DFT results

When an intermediate local minimum on the potential energy surface for the gas-phase addition MoOCl$_{4}$ + BH$_{3}$ → MoH(BH$_{2}$O)Cl$_{4}$ (singlet spin state, old bonds retained alongside the new) is calculated with PBE0-D3(BJ)//ωB97X-D3(BJ) (remark: not checked against measurements), the enthalpy at 298 K relative to the separated reactants is -51.6 kJ/mol. When the gas-phase MoOF$_{4}$···Si(OOH)(OSiH$_{3}$)$_{3}$ reactant complex leading to MoO(OOSi(OSiH$_{3}$)$_{3}$)F$_{3}$ + HF (singlet; second reactant: a molecular model of a hydroperoxide; surface modeled: silica) is calculated with PBE0-D3(BJ)//ωB97X-D3(BJ) (remark: not checked against measurements), the enthalpy at 298 K relative to the separated reactants is -69.1 kJ/mol. When an intermediate of the gas-phase ligand exchange TiBr4 + Al(N(CH3)2)3 → Ti(N(CH3)2)Br3 + Al(N(CH3)2)2Br (singlet, with both the old and the new bonds) is calculated with PBE0-D3(BJ)//ωB97X-D3(BJ) (remark: not checked against measurements), the enthalpy at 298 K relative to the separated reactants is -119.1 kJ/mol. We ran ωB97M-V//ωB97X-D3(BJ) on the reactant complex for the gas-phase reaction of Si(OCH$_{3}$)$_{3}$(CH$_{2}$CH$_{2}$CH$_{3}$) with B(OH)(OSiH$_{3}$)$_{2}$ to give Si(OCH$_{3}$)$_{2}$(CH$_{2}$CH$_{2}$CH$_{3}$)(OB(OSiH$_{3}$)$_{2}$) and CH$_{3}$OH (singlet; second reactant: a molecular model of boron's hydroxyl; surface modeled: silica) (remark: not checked against measurements) and found that its enthalpy at 298 K relative to the separated reactants is -35.8 kJ/mol. When the reactant complex of the gas-phase protolysis MoCl5 + N2H4 → Mo(NH2NH)Cl4 + HCl (doublet) is calculated with r²SCAN-D4//ωB97X-D3(BJ) (remark: not checked against measurements), the enthalpy at 298 K relative to the separated reactants is -120.9 kJ/mol. When the reactant complex of the gas-phase protolysis Cu(iPr-amd) + HCOOH → Cu(HCOO) + HiPr-amd (singlet; HiPr-amd: N,N'-diisopropylacetamidine, iPr-amd: N,N'-diisopropylacetamidinate) is calculated with PW6B95-D3(BJ)//ωB97X-D3(BJ) (remark: not checked against measurements), the enthalpy at 298 K relative to the separated reactants is -69.3 kJ/mol. We ran ωB97M-V//ωB97X-D3(BJ) on an intermediate of the gas-phase reaction Hf(CH3O)3Cp + HOSiH2OSiH2OH → Hf(OSiH2OSiH2OH)(CH3O)3 + CpH (singlet, whose only reacting bonds are the old H-O and the new Hf-O and the new H-C; path: direct proton transfer from the second OH; second reactant: a molecular model of a pair of neighbouring silanols; surface modeled: silica) (remark: not checked against measurements) and found that its enthalpy at 298 K relative to the separated reactants is -75.0 kJ/mol. We ran ωB97M-V//ωB97X-D3(BJ) on the reactant complex of the gas-phase oxidative addition Ir(acac)(CO) + HCl → IrH(acac)Cl(CO) (singlet; acac: acetylacetonate) (remark: not checked against measurements) and found that its enthalpy at 298 K relative to the separated reactants is -99.3 kJ/mol.